3C-SiC, Cr(Si) defect, 3C polytype, charge +1, spin 1/2, about D2d symmetry, nucleus: C with 4 Si at 1.88 to 1.90 Å, 4.74 Å from the atom with the most spin, mean of 4 alike; HSE06; ¹³C hyperfine tensor eigenvalue with the smallest absolute value -0.69 MHz; principal ¹³C hyperfine coupling constant of intermediate magnitude -0.80 MHz; ¹³C hyperfine principal value Azz (largest in magnitude) -2.18 MHz; core spin-polarisation contribution to the ¹³C Fermi contact term 0.79 MHz
additional antimony atom in the amorphous W2C matrix, initial guess: largest voids, structure relaxed, mean across sites; r²SCAN (remark: a learned potential made the glass); QTAIM charge of Sb at the saddle point of the hop with the smallest migration barrier -0.22 e; QTAIM atomic volume of Sb at the saddle point of the hop with the smallest migration barrier 19.4 Å^3; m_Sb at the transition state (TS) of the lowest-barrier hop 0 μB; nearest-neighbor distance of Sb at the saddle point of the lowest-barrier hop 2.62 angstrom
ZrB2 in P6/mmm, dissolved V, rich limits set by the pure elements or spontaneous vacancies, ignoring other compounds; r²SCAN (remark: this method missed its lab check; may not be converged with the cell's size; this route is in doubt); activation energy for Zr-vacancy-mediated diffusion at equilibrium under Zr-rich conditions, referenced to the most stable site 10.46 eV; Q (V_Zr mechanism, equilibrium, B-rich, from the most stable site) 7.26 eV
bare Ta(110) substrate, ordered monolayer of the phosphonic acid C6H7O3P (R-PO(OH)2 → RPO3* + H2, R = phenyl), 4.35 molecules/nm², 2 per cell; r2SCAN+rVV10 on rev-vdW-DF2 geometries (remark: this kind of calculation missed its lab check; such changes were mostly too negative); Φ_coated − Φ_uncoated -2.45 eV
ordered Hf0.5Zr0.5O2 in Pc, no. 7, (F(O) + H(i)) complex, 1Hf+2Zr-coordinated O site (mean 2.11 Å), net spin polarization 1 μB in the +1 charge state and 0 μB in the 0 charge state, 0 state taken in its metastable configuration; HISS (remark: one charge is never the lowest (negative U); this method missed its lab check); transition level ε(+/0) measured from the VBM 5.98 eV; donor ionization energy (+/0) 0.52 eV
AlN(10-10) with 1 ML of OH on Al and 1 ML of H on N (1 ML = one per top-layer atom of that element), In atom (bonded to 3 C, and to O of the surface) of intact adsorbed InMe3, 1.08 nm⁻² coverage; PBEsol ΔSCF on r2SCAN+rVV10 geometries (remark: not checked against measurements; the surface is metastable, as it has a lower form); BE(In 3d5/2) − BE(In 3d5/2, In bonded to 3 C in gaseous InMe3) -1.98 eV
Al7BN8 in Cm, Nb on Al's site, an ordered alloy, on the 4b site with 4 N neighbours at a mean 1.90 Å; r²SCAN (remark: this charge state isn't settled); shortest Nb–N separation, defect charge 0 2.00 angstrom; off-center displacement of Nb (charge state 0) 0.22 angstrom; shortest Nb–N separation, defect charge -1 2.00 angstrom; off-center displacement of Nb (charge state -1) 0.27 angstrom
gaseous WCl5(NCMe), name: (acetonitrile)pentachlorotungsten; G0W0@ωB97X-D3(BJ)//ωB97X-D3(BJ) (remark: not checked against measurements); EB of occupied level 19 (numbered from the HOMO, degenerate levels grouped) 24.5 eV; EB of occupied level 20 (numbered from the HOMO, degenerate levels grouped) 25.6 eV; EB of occupied level 21 (numbered from the HOMO, degenerate levels grouped) 25.9 eV; EB of occupied level 22 (numbered from the HOMO, degenerate levels grouped) 30.7 eV
Mn diffusion along the Σ7 (321)[-111] symmetric tilt grain boundary in fcc Cu; PBEsol (remark: the same calculation in r2SCAN missed its lab check); relative stability of substitutional Mn (energy above the lowest-energy Mn state there) 0.00 eV; energy of the Mn–vacancy complex on Cu sites above the most stable Mn configuration there 0.31 eV; E(Mn interstitial or interstitialcy) − E(most stable Mn state there) 0.50 eV
reaction N2* → 2 N* on Al/Cu-terminated η2-CuAl(001) (axes b < c < a); optB88-vdW//rev-vdW-DF2 (remark: the same calculation in rev-vdW-DF2 missed its lab check); forward barrier Ea,fwd, referenced to the adsorbed reactant 1.45 eV; TS energy vs. gas-phase reactant 1.21 eV
SiCl2OC(CH3)(CHC(CH3)(O))(ads) → acac(ads) + SiCl2(ads) on ScSi(010) with Sc/Si termination (axes c < a < b), acac: acetylacetonate; RPBE//rev-vdW-DF2 (remark: the barrier may be too low, as DFT didn't follow the whole path); forward barrier Ea,fwd, referenced to the adsorbed reactant 0.71 eV
anatase-phase TiO2 with 2 Nd substituted for Ti and 1 O atom removed in a cell of 16 formula units, lowest-energy config. found, stress = 0, SG Pm, ideal anatase axes a ≤ b; LDA (remark: not checked against measurements; the anatase cell is partly reconstructed; an anion lies between two sites, so this means little; functionals give different space groups; includes local shifts around the defects); polar displacement parallel to a averaged over titanium sites 0.000 angstrom; mean polar displacement Δ_Ti along b 0.015 angstrom; mean polar off-centring of titanium along the c axis 0.036 angstrom
*SiHCl → *SiH + *Cl on the Co/Si-terminated CoSi2(110) facet; rev-vdW-DF2 (remark: not checked against measurements); reaction energy at infinite separation of the adsorbed species -0.40 eV
the reaction MoO2Cl2(g) + Si2Cl6(g) + 6 H2(g) → MoSi2(s) + 8 HCl(g) + 2 H2O(g); rev-vdW-DF2 (remark: this method missed its lab check, putting depositions too far uphill); ΔEel for the reaction 3.44 eV; Gibbs free energy of reaction at 200 °C and 1 bar partial pressure of each gas 2.25 eV; Gibbs free energy of reaction at 300 °C and 1 bar partial pressure of each gas 1.93 eV; Gibbs free energy of reaction at 400 °C and 1 bar partial pressure of each gas 1.62 eV
α-cristobalite SiO2(101) with 4.9 NH2 per nm², etch step (*O)3Si(NH2) + H2O(g) → (*O)3Si(OH) + NH3(g) (H2O replacing NH2), 1.63 nm² cell; HSE06-D3(BJ)//r2SCAN+rVV10 (remark: the surface is metastable, as it has a lower form); calculated thin-slab bandgap (before the etch step, surface states included) 6.05 eV; energy of the highest occupied state of the initial slab, referenced to vacuum -6.70 eV; vacuum-aligned LUMO level of the starting slab -0.64 eV; calculated electronic gap of the thin product slab (surface states included, no gas-phase products present) 5.76 eV; highest occupied energy level of the slab relative to vacuum after the reaction step and removal of any gaseous product -6.52 eV; lowest unoccupied orbital energy ε_LUMO of the slab relative to E_vac (post-step, any volatile product removed) -0.76 eV
Sc-doped stepped Rh(211) (one dopant atom on the Rh site 4.5 Å below the surface); rev-vdW-DF2 (remark: this method missed its lab check on pure metals); E_sub (Sc replacing Rh, solid Sc and Rh as references) -1.89 eV
monoclinic ZrO2, Rh(Zr) defect, charge -2, spin 1/2, about C1 symmetry, nucleus: O with 3 Zr at 2.08 to 2.15 Å, 2.85 Å from the atom with the most spin; DD-PBE0 on HSE06 geometries (remark: this charge is never the stable one); isotropic hyperfine parameter a for ¹⁷O -3.33 MHz; ¹⁷O anisotropic hfi parameter (A∥ − a)/2 -1.01 MHz; ¹⁷O quadrupolar coupling constant CQ 2.05 MHz; spin density integrated over the atom's Voronoi cell 0.005 electrons
rhombohedral (R3m) InGaZnO4 in which 4% of the Ga is replaced by Si ([Si] = 4.9×10²⁰ cm⁻³), crystalline, Ga and Zn in distinct layers, ordered neutral dopants, lattice constants fixed at pristine r2SCAN values, SOC neglected; r²SCAN (remark: the same calculation in HSE06 missed its lab check); c-axis optical effective mass of the undoped host at the same electron density in the rigid-band approximation 0.355 m_e; Drude effective mass transverse to the c axis of the dopant-free host with the same number of electrons in rigid bands 0.354 m_e
corundum (Al2O3), (Ge(Al) + Ge(Al)) complex, charge +1, spin 1/2, about C3 symmetry, nucleus: O with 3 Al at 1.85 to 2.00 Å and 1 Ge at 1.89 Å, 1.89 Å from the atom with the most spin, mean of 3 alike; r2SCAN on HSE06 geometries (remark: this charge is never the stable one); spin density integrated over the atom's Voronoi cell 0.108 electrons
Si(110), with one H on each top Si atom, etch step (*Si)(*SiH)2SiBr + Br(g) → (*SiH)2SiBr2 + *Si• (Br• breaking the Si-Si back bond), 1.25 nm² cell; rev-vdW-DF2//r2SCAN+rVV10 (remark: r2SCAN+rVV10 missed its lab check on barriers; a barrierless path may exist; a lower path may exist; semilocal DFT tends to lower or remove radicals' barriers; the etchant has already bound at the start; the saddle may be that of another motion); barrier height above an intermediate 0.31 eV
Ni3Si in Pm-3m, no. 221, Co diffusion via vacancies, on the Ni sublattice, in a pair with one Ni vacancy; RPBE on r2SCAN geometries (remark: not checked against measurements); vacancy–solute binding energy, positive for attraction 0.03 eV
bilayer of GaSe-type Ga2SSe (Se-Ga-Ga-S from the bottom) on PtSe2 in AbC AccA stacking, stacking notation starts at the bottom, capitals mark anions, common in-plane lattice imposed on the layers; rev-vdW-DF2 (remark: not checked against measurements); vacuum-aligned VBM (upper-side vacuum) -5.694 eV; vacuum-aligned CBM (top-side vacuum reference) -4.532 eV
amorphous gallium zinc oxide with an atomic Ga:Zn ratio of 2:1, H atom (neighbours Ga at 1.58 Å (which has 3 O), Zn at 1.78 Å (4 O); nearest O at 2.38 and 2.61 Å) at an O vacancy holding two H (charge +2; as one H on metal and a hydroxyl; the missing O was bonded to 2 Ga and 2 Zn; nearest metals Ga at 1.7 Å, Ga at 2.3 Å, Zn at 2.4 Å, Zn at 2.5 Å and Ga at 3.5 Å); r²SCAN (remark: such values missed their lab check, which had only other elements; a learned potential made the glass); C_Q(²H) 0.093 MHz; asymmetry ηQ of the quadrupole coupling tensor 0.18
clean Nb(110) surface after uptake of 4.3 S atoms/nm², 0.92 nm^2 surface supercell; RPBE//r2SCAN+rVV10 (remark: r2SCAN+rVV10 missed its lab check on level shifts); electron work function 4.82 eV; work function shift with respect to the unmodified surface 0.44 eV